Computed values

BaSr2Al6 (P6/mmm) was studied in r2SCAN, where its plasma energy equals 2.64 eV, its rms band velocity at the Fermi level equals 3.98 ×10⁵ m/s, its resistivity–mean free path product (ρλ) equals 30.8 ×10⁻¹⁶ Ω m², its ħω_p,min equals 2.04 eV, its plasma frequency along the direction where it is highest equals 2.89 eV and its resistivity scaling figure of merit ρλ for the best axis equals 25.4 ×10⁻¹⁶ Ω m². Ti2TaRh3 (P2/m) was studied in r2SCAN, where its plasma energy equals 3.81 eV, its rms band velocity at the Fermi level equals 3.13 ×10⁵ m/s, its resistivity–mean free path product (ρλ) equals 11.9 ×10⁻¹⁶ Ω m², its ħω_p,min equals 3.19 eV, its plasma frequency along the direction where it is highest equals 4.43 eV and its resistivity scaling figure of merit ρλ for the best axis equals 9.19 ×10⁻¹⁶ Ω m². Within r2SCAN, DyPdGe (Pmmn) is found to have a plasma energy of 3.16 eV, an rms band velocity at the Fermi level of 4.87 ×10⁵ m/s, a resistivity–mean free path product (ρλ) of 25.6 ×10⁻¹⁶ Ω m², a ħω_p,min of 2.62 eV, a plasma frequency along the direction where it is highest of 3.78 eV and a resistivity scaling figure of merit ρλ for the best axis of 18.9 ×10⁻¹⁶ Ω m². Sc$_2$SbSe (P$\bar{6}$m2, No. 187) was studied in r2SCAN, where its plasma energy equals 3.31 eV, its rms band velocity at the Fermi level equals 4.61 ×10⁵ m/s, its resistivity–mean free path product (ρλ) equals 21.1 ×10⁻¹⁶ Ω m², its ħω_p,min equals 3.13 eV, its plasma frequency along the direction where it is highest equals 3.64 eV and its resistivity scaling figure of merit ρλ for the best axis equals 16.6 ×10⁻¹⁶ Ω m². PtMn$_2$Te$_6$ (P$\bar{3}$1m, No. 162) was studied in r2SCAN+rVV10, where its plasma energy equals 2.99 eV, its rms band velocity at the Fermi level equals 4.70 ×10⁵ m/s, its resistivity–mean free path product (ρλ) equals 28.4 ×10⁻¹⁶ Ω m², its ħω_p,min equals 2.83 eV, its plasma frequency along the direction where it is highest equals 3.28 eV and its resistivity scaling figure of merit ρλ for the best axis equals 25.0 ×10⁻¹⁶ Ω m². PdPt2Zn8 (Immm) was studied in r2SCAN, where its plasma energy equals 6.08 eV, its rms band velocity at the Fermi level equals 8.77 ×10⁵ m/s, its resistivity–mean free path product (ρλ) equals 12.4 ×10⁻¹⁶ Ω m², its ħω_p,min equals 4.92 eV, its plasma frequency along the direction where it is highest equals 6.95 eV and its resistivity scaling figure of merit ρλ for the best axis equals 10.1 ×10⁻¹⁶ Ω m². Zn$_2$Mg$_7$ (P$\bar{3}$m1, No. 164) was studied in r2SCAN, where its plasma energy equals 6.92 eV, its rms band velocity at the Fermi level equals 10.1 ×10⁵ m/s, its resistivity–mean free path product (ρλ) equals 10.8 ×10⁻¹⁶ Ω m², its ħω_p,min equals 6.76 eV, its plasma frequency along the direction where it is highest equals 7.00 eV and its resistivity scaling figure of merit ρλ for the best axis equals 10.5 ×10⁻¹⁶ Ω m². GaNbCo$_2$ (P6$_3$/mmc, No. 194) was studied in r2SCAN, where its plasma energy equals 1.65 eV, its rms band velocity at the Fermi level equals 2.35 ×10⁵ m/s, its resistivity–mean free path product (ρλ) equals 47.4 ×10⁻¹⁶ Ω m², its ħω_p,min equals 1.61 eV, its plasma frequency along the direction where it is highest equals 1.74 eV and its resistivity scaling figure of merit ρλ for the best axis equals 42.7 ×10⁻¹⁶ Ω m².